- FeMnAs (P4/nmm, no. 129): LAK near-Fermi-level density of states (DOS, window half-width ≈ 0.4 eV) 0.653 states/eV per atom, largest local spin magnetic moment μ_spin 3.779 μ_B; vs experiment: ordered moment 3.6 μB (Cu2Sb type, for Mn, M(II) site, mainly Mn)
- Bi2AlGa (P3m1, no. 156), -2.4% uniaxial strain parallel to [0001]: PBEsol strain energy 4.552 meV atom⁻¹, uniaxial tensile stress (negative in compression) -1.868 GPa
- NiCoFeMn (Pmm2, no. 25), +1.6% uniaxial strain parallel to [100]: MACE-MPA-0 (machine-learned potential) V/N 11.6 Å³ per atom
- BiAuSe2 (P3m1, no. 156): PBEsol+D3(BJ) (remark: doubtful: it includes the strain energy of another functional's geometry) E_f 0.10 eV per atom
- Cu2AlGaO4 (P-3m1): MACE-MPA-0 (machine-learned potential) E_f -1.83 eV per atom
- In2NP (P3m1, no. 156), +1.6% uniaxial strain parallel to [1-100]: PBEsol V/N 20.2 Å³ per atom
- GaCuZn4O6 (P2/m, no. 10): LDA E_f -1.59 eV per atom
- Al4Ga4N7As (Pm, no. 6), -1.6% uniaxial strain parallel to [100]: PBE+D3(BJ) calculated electronic band gap 0.00 eV
- In4PAsSb2 (R3m, no. 160): PET-OMAD-S (machine-learned potential) polycrystalline shear modulus in the Voigt-Reuss-Hill approximation 20.94 GPa, VRH Young's modulus 54.78 GPa, stiffness matrix element C11 78.50 GPa, stiffness matrix element C12 32.86 GPa, stiffness matrix element C13 29.50 GPa, stiffness matrix element C33 88.28 GPa
- SbNbCl8 (C2/m, no. 12): PBE+D3(BJ) mass per unit volume 3.112 g/cm³, mean NN distance 2.413 Å, a-axis length 11.22 Å, b 5.073 Å, cell parameter along the c axis 10.49 Å, β (conventional cell) 117.1 deg
- NiCo3Si4 (R3, no. 146), at 6 GPa: RPBE near-Fermi-level density of states (DOS, window half-width ≈ 0.2 eV) 0.383 states/eV per atom
- Ge6SeTe5 (Cm, no. 8), biaxially strained by -1% in the (001) plane: r²SCAN V/N 27.0 Å³ per atom